Simulation summary

Experimentally, SiO2 (phase not stated) has an electron affinity of 0.9 eV. HSE06 gives α-quartz silicon(IV) oxide(0001) surface (space group P3₁21) (12.7 Å thick) an E_vac − E_CBM of 4.16 eV.

GGA-PBE gives cubic rhenium ditelluride (space group Pa3̄) (remark: doubtful: it includes the strain energy of another functional's geometry) a heat of formation of 0.41 eV/atom.

PET-OMat-S (machine-learned potential) gives Ga4SbP3 (space group P-43m) a heat of formation of -0.29 eV/atom.

WC predicts that hexagonal CoRh(101̄0) surface (space group P6₃/mmc) (6.8 Å thick) has an electronic density of states near the Fermi level (within about 0.2 eV) of 1.423 states/eV per atom, a spin polarization P close to the Fermi level of -17.44 % and a highest spin moment of any atom of 1.864 μ_B.

MS2 predicts that rhombohedral CNTaZr(112̄0) surface (space group R3m) (4.8 Å thick) has a calculated band gap E_g of 0.00 eV.

r²SCAN gives an atomically thin sheet of GaIn₃SSe₃ a calculated widest band gap in the vicinity of the Fermi level of 1.850 eV and a calculated E_gap (HOMO-LUMO) of 1.850 eV.

PET-OMat-S (machine-learned potential) predicts that a neutral Sn vacancy defect in hexagonal ordered Sn₀.₂₅Si₀.₇₅ (space group P6̄m2) (supercell of 32 atoms, under silicon-rich conditions) has a defect formation enthalpy ΔH_f of 2.10 eV.

PBE+D3(BJ) predicts that trigonal ordered Cd₀.₅Hg₀.₅Te(112̄0) surface (space group P3m1) (9.2 Å thick) has an ionization energy of 5.14 eV.

SCAN gives a substitutional P impurity at the C site (site 2 of 2) in monoclinic CNbTa (space group Cm) (16.7% P-doped) an electronic density of states near the Fermi level (within about 0.4 eV) of 0.367 states/eV per atom.

GGA-PBE predicts that a substitutional Ge impurity at the Al site in Heusler AlMn₂V (space group Fm3̄m) (substituted fraction x = 1/8) (remark: doubtful) has a lattice constant a of 5.803 Å, an average nearest-neighbor distance at the 8-coordinate dopant site of 2.511 Å and a relative change in volume per atom of -0.447 %.

HSE06@PBE predicts that trigonal ordered Hg₀.₂₅Zn₀.₇₅S (space group P3m1) has a calculated widest band gap in the vicinity of the Fermi level of 1.816 eV and a calculated E_gap (HOMO-LUMO) of 1.816 eV.

LAK predicts that monoclinic InO₃Sc(100) surface (space group C2/m) (11.5 Å thick) (remark: doubtful: it includes the strain energy of another functional's geometry) has an E_surf of 0.98 J/m2.